Task: estimate the DFT (PBEsol) result for the (010) surface plane of Mg<sub>2</sub>C<sub>3</sub> (magnesium sesquicarbide) (space group C2/m) (11.6 Å slab).
Answer: CBM depth below vacuum 2.56 eV